crystal; case; functional; shortest Mg–Ir interatomic distance [Å]; Bader charge of the Mg solute [e]; solute-induced expansion normal to the boundary (relative to the clean boundary) [Å]
Mg at the Σ9 symmetric tilt GB in fcc Ir with boundary plane (221) and tilt axis [1-10]; solute in place of Ir, solute density per area 2.25 nm⁻²; r2SCAN; 2.68; 1.65; 0.00